Simulation summary

Mo6B3C in No. 38, -1.5% biaxial (001) strain at constant perpendicular cell length / DFT (r2SCAN) (remark: doubtful: two programs disagree under PBEsol) / shortest center-to-vertex distance in the C coordination polyhedron 2.021 Å
PtCuGa2 in I-4m2 / DFT (r2SCAN) (remark: without LO-TO splitting) / highest optical phonon frequency at Γ 203 cm^-1
Pt5Au in No. 123 / DFT (r2SCAN) / ρ_0λ along c 9.456 10⁻¹⁶ Ω m²
ZnSnBi2 in No. 122 / PET-OMat-S (machine-learned potential) / bulk modulus K 35 GPa
Ti4GaSiN2 in P-6m2 / PET-OMat-S (machine-learned potential) / bulk modulus K 162 GPa
Ga2Al3Sb5 in I-4m2 / DFT (r2SCAN) / lowest optical phonon frequency at Γ (imaginary shown as negative) 48.28 cm^-1 / lattice thermal conductivity (κ_xx + κ_yy + κ_zz)/3 at 300 K 36.82 W/(m K) / κ_L perpendicular to c at 300 K 41.47 W/(m K) / isotropic average of the lattice thermal conductivity tensor at 300 K in the absence of isotopic disorder 37.57 W/(m K)
TiSTe in No. 164, biaxially strained by -3% in the (0001) plane / rVV10 / volume 22.4 A^3/atom
SnGe2SiSe8 in No. 81 / PET-OMat-S (machine-learned potential) / shear modulus (VRH average) 9.19 GPa / Young's modulus (Voigt–Reuss–Hill average) 22.52 GPa / stiffness matrix element C11 25.89 GPa / stiffness matrix element C12 -0.61 GPa / stiffness matrix element C13 14.06 GPa / stiffness matrix element C33 26.71 GPa